{"formula": "TiGeO4", "sg": "Cmmm", "xc": "r²SCAN", "depth of the electron polaron state below the conduction band minimum [eV]": 0.61, "electron self-trapping energy [eV]": 0.02, "self-trapping energy of a metal- or metalloid-centered electron polaron [eV]": 0.02}